LiCuP2O6 (space group C2/c)
functional: DFT (r2SCAN)
electron mass (at 29° from the normal to the ab plane): 0.59 m_e
electron mass (along b): 0.79 m_e
electron mass (at 9° from [10−1]): 0.80 m_e